| Compound | Symmetry | System | Method | Remark | Result | experimental value |
|---|---|---|---|---|---|---|
| TiNb2C2 | C2/c | (10-1) surface | r2SCAN | on (10−1), next to Nb and Ti | energy of H2's fragments side by side in r2SCAN -1.72 eV | - |
| cesium yttrium cadmium selenide (CsYCdSe₃) | Cmcm | - | r2SCAN | - | shear modulus 16 GPa; Young's modulus 39 GPa | - |
| zinc manganese titanium oxide (ZnMnTi₂O₆) | R3 | - | HSE06 | - | largest atomic moment 4.17 μB; magnetisation 0.00 T; lead of parallel spins over the best other order -3 meV per magnetic atom | - |
| tantalum cobalt silicide (TaCoSi) | Pnma | - | r2SCAN | - | volume 13 Å³ per atom | - |
| fluorite-type CoSi2 | Fm-3m | (110) surface, no spin | r2SCAN | - | work function 5.0 eV | CoSi2 (Fm-3m): work function 4.4 eV (approximate mid-value of reported values) |
| dysprosium nickel silicide (Dy₂NiSi₂) | C2/m | - | r2SCAN+rVV10 | - | energy of formation -0.9 eV per atom | - |
| EuAl2Se4 | Cccm | - | r2SCAN | - | bulk modulus 35 GPa | - |
| intermetallic Mg₂RhIn₅ | P4/mmm | - | r2SCAN | the magnetic order is undecided | net moment 0.0 μB per atom | - |